First-principles data

[r2SCAN meta-GGA] ThPaN3 (Pnma): electric field gradient Vzz at Th = -40.5 ×10²¹ V/m², Th quadrupolar asymmetry parameter ηQ = 0.64, Th NQCC (absolute value) = 3047 MHz, max. NQR freq. (Th) = 855 MHz, electric field gradient Vzz at Pa = 21.2 ×10²¹ V/m², Pa quadrupolar asymmetry parameter ηQ = 0.73